BiMgF$_{5}$ [Immm] by HSE -> calculated minimum direct band gap 5.37 eV, calculated band gap including spin-orbit coupling 4.32 eV, calculated smallest direct gap including spin–orbit coupling (SOC) 4.87 eV
Li4RuSbO6 [C2] by HSE -> calculated minimum direct band gap 2.28 eV
AgZnAsS$_{3}$ [Cc] by HSE -> calculated minimum direct band gap 3.14 eV, calculated band gap including spin-orbit coupling 2.87 eV
Mg$_{2}$PdO$_{4}$ [Imma] by HSE -> calculated minimum direct band gap 2.54 eV, calculated band gap including spin-orbit coupling 2.47 eV
CdThBr$_{6}$ [R-3] by HSE -> calculated minimum direct band gap 4.14 eV, calculated band gap including spin-orbit coupling 4.02 eV, calculated smallest direct gap including spin–orbit coupling (SOC) 4.08 eV
inverse spinel nickel indium sulfide [Imma] by HSE -> calculated minimum direct band gap 1.92 eV
BaCaMgBi$_{2}$ [Cmc2$_{1}$] by r²SCAN+rVV10 -> calculated minimum direct band gap 0.75 eV, calculated band gap including spin-orbit coupling 0.00 eV
Dy2O2Te [I4/mmm] by HSE (remark: 4f levels left out) -> calculated minimum direct band gap 2.96 eV, calculated band gap including spin-orbit coupling 1.65 eV, calculated smallest direct gap including spin–orbit coupling (SOC) 2.68 eV
Ca$_{5}$Te$_{3}$O$_{14}$ [Cmce] by HSE -> calculated minimum direct band gap 3.81 eV, calculated band gap including spin-orbit coupling 3.70 eV, calculated smallest direct gap including spin–orbit coupling (SOC) 3.82 eV
HgFeNpO$_{6}$ [P4$_{2}$nm] by HSE -> calculated minimum direct band gap 2.04 eV
Ag$_{5}$Br$_{2}$F$_{5}$ [P-1] by HSE -> calculated minimum direct band gap 0.55 eV
Cs$_{2}$Li$_{2}$GeS$_{4}$ [P-1] by HSE -> calculated minimum direct band gap 3.69 eV, calculated band gap including spin-orbit coupling 3.66 eV
EuLu$_{2}$Po$_{4}$ [P2/m] by HSE -> calculated minimum direct band gap 0.69 eV
ordered InSb$_{0.5}$P$_{0.5}$ [P-4m2] by r²SCAN+rVV10 -> calculated minimum direct band gap 0.10 eV, calculated band gap including spin-orbit coupling 0.00 eV
PbTi$_{2}$O$_{5}$ [Pmmn] by HSE -> calculated minimum direct band gap 3.98 eV, calculated band gap including spin-orbit coupling 3.74 eV, calculated smallest direct gap including spin–orbit coupling (SOC) 3.96 eV
C24H32N8O6S2 [P-1] by r²SCAN+rVV10 -> calculated minimum direct band gap 3.60 eV